DFT results

According to DFT (r2SCAN), rhombohedral Gd$_{4}$AsSe$_{3}$ [R$\bar{3}$m] has an incompressibility of 79 GPa.
According to hybrid DFT (HSE06), LaCrPO6 [Cc] (temperature: 300) (remark: without scattering by spins) has a largest eigenvalue of the κ$_{l}$ tensor at 300 K (HSE06 + BTE) of 4.41 W m-1 K-1, an average isotopically pure lattice thermal conductivity at 300 K (BTE, HSE06) of 3.83 W m-1 K-1, a BTE-calculated a-axis lattice thermal conductivity κ$_{L}$ at T = 300 K at the HSE06 level of 4.40 W m-1 K-1, a lattice contribution to the thermal conductivity along b at 300 K (Boltzmann transport, HSE06 hybrid functional) of 4.06 W m-1 K-1 and a phonon thermal conductivity along c at 300 K from Boltzmann transport calculations with the HSE06 hybrid functional of 3.03 W m-1 K-1.
According to DD-RSH-CAM with spin-orbit coupling, trigonal Sn$_{3}$GeO$_{8}$ [P3$_{2}$21] has a calculated bandgap of 5.69 eV.
According to DFT (r2SCAN), Sr5YO6 [C2/m] has a mean atomic volume of 16.4 A^3/atom.
At the phonons at Γ and the response to a field (r2SCAN) level, triclinic La$_{4}$Bi$_{2}$O$_{9}$ [P1] shows a static relative permittivity supplied to AMSET of 17.9 and an effective polar phonon frequency in energy units of 52 meV.
At the r2SCAN+D4 level, rhombohedral As$_{8}$S$_{3}$ [R$\bar{3}$m] shows an enthalpy of formation of -0.03 eV atom⁻¹.
At the DFT-PBEsol level, Dy2Hg3Sn3 [Pmmm] shows a minimum eigenvalue of the electron-phonon resistivity tensor ρ$_{e}$-ph at 300 K of 21.23 μΩ-cm, a ratio of the largest to the smallest principal resistivity of 1.10, a phonon contribution to the electrical resistivity at 77 K (Ziman formula) of 4.88 μΩ-cm, a temperature coefficient of the phonon-limited resistivity at 300 K of 0.341 % per K, an electron mean free time in the Drude model at 300 K of 7.1 fs and a plasma frequency (PBEsol) of 5.59 eV.
According to DFT (r2SCAN), orthorhombic Tm$_{3}$AsS$_{2}$ [Immm] (remark: 4f moments left out) has a net spin moment of 0.00 μ_B/atom.
According to isotropic Eliashberg theory in r2SCAN, shandite-type Ni$_{3}$In$_{2}$S$_{2}$ has a T$_{c}$ from the isotropic Eliashberg equations using r2SCAN with any SOC correction applied of 0.0 K.
At the r2SCANh level, rhombohedral Ca$_{3}$MoO$_{6}$ [R$\bar{3}$] shows an enthalpy of formation of -2.92 eV atom⁻¹.
At the Boltzmann equation in the hybrid HSE06 level, orthorhombic CdSi$_{2}$O$_{5}$ [Pbam] shows a proportion of lattice thermal conductivity due to interband phonon tunnelling at 300 K (Boltzmann transport, HSE06) of 10.01 %, a max-to-min anisotropy ratio of the phonon thermal conductivity at 300 K from HSE06 BTE calculations of 1.65, a lowest directional lattice thermal conductivity at 300 K from the Boltzmann transport equation with HSE06 of 5.86 W m-1 K-1, an average fractional linewidth Γ/ω at T = 300 K from the HSE06 phonon BTE of 1.53 % and a directionally averaged HSE06 κ$_{L}$ at 300 K of 7.55 W m-1 K-1.
At the r2SCAN with independent particles and r2SCANh's gap level, Mg2Ge2As3P [C2] (gap: own, wavelength: 800, thickness: 500) shows a polarization-dependent absorption edge shift of 0.25 eV, an α(800 nm) of 0.00 per μm, a maximum theoretical power conversion efficiency (PCE) of a solar absorber layer 500 nm thick of 19.0 % and a high-frequency dielectric constant ε$_{∞}$ in the independent-particle approximation of 9.03.